First-principles data

## α-Al$_2$O$_3$ (0001) (hydroxylated, bridging OH: 15.3 nm⁻²), Al atom (in C4H10AlO3; bonded to 2 C and O, and to 2 O of the surface) of the adsorbed product of the step O-AlEt2* + O3 → O-AlEt(CH2CH2-OOOH)* (earlier: AlEt3 monomer binds at O-H and loses Et as C2H6), at a coverage of 0.73/nm²
HSE06 ΔSCF on r2SCAN+rVV10 geometries results
remark: its lab check passed, but had no case like this; the product may have lower forms
core-level Al 2p3/2 binding-energy shift (relative to the substrate's own line): -0.26 eV